Simulation summary

GGA-PBEsol gives the Zr2Rh2In (100) surface [No. 127] (3.7 Å thick) a WF of 3.65 eV.
r2SCAN+rVV10 gives the (010) face of orthorhombic gersdorffite (NiAsS) (11.2 Å thick) (remark: doubtful: a label or description may not fit the structure that was computed) a WF of 5.04 eV.
HSE06 predicts that the Sc2PtPdGa4 (010) surface [No. 38] (6.3 Å thick) has a WF of 4.40 eV.
r2SCAN+D3(BJ)-ATM+SOC gives the Ca4IrCu (001) surface [No. 15] (5.3 Å thick) a WF of 2.54 eV.
r²SCAN predicts that the Nb5Mn4Ru (110) surface [No. 123] (8.6 Å thick) (remark: doubtful: the cells may be in different spin or electronic states, so their differences needn't come from the stated change) has a WF of 4.53 eV.
MGGAC predicts that a free-standing 2D crystal of TiTe5 [No. 63] (2 layers thick) has a WF of 4.56 eV.
r²SCAN gives the Nb2Pd (101) surface [No. 140] (7.9 Å thick) a WF of 4.12 eV.
r²SCAN predicts that the Rb2AcOsO6 (110) surface [No. 225] (12.3 Å thick) has a WF of 3.38 eV.
r²SCAN predicts that a free-standing 2D crystal of HfVS2Se2 has a WF of 6.03 eV.
HISS gives the Cu7Al3 (100) surface [No. 12] (19.2 Å thick) a WF of 4.27 eV.
HSE06 predicts that the MnCo5Zn2 (100) surface [No. 139] (8.0 Å thick) (remark: doubtful) has a WF of 4.35 eV.
HSE06 gives a slab model of the (010) surface of LaRu2B2 (around 9 Å in thickness) a WF of 3.93 eV.
r²SCAN predicts that the Pt3Cu (110) surface [No. 123] (9.7 Å thick) has a WF of 5.51 eV.
r2SCAN+SOC predicts that the Pt4Sn (001) surface [No. 74] (22.0 Å thick) has a WF of 5.05 eV.
HSE06 gives the RhCu (100) surface [No. 141] (11.1 Å thick) a WF of 5.07 eV.
HSE06 gives a Pd substitutional on Ni (9-fold site) in a sheet of TaNi2Te3 (on 1 of 12 sublattice sites) (remark: doubtful: the result may have an error that comes from the set-up or the analysis) a WF of 4.82 eV.